GGA-PBEsol run on Rb₂LiAgThO₄ [Cm] finished: average ε∞ = 4.077, directionally averaged long-wavelength refractive index = 2.019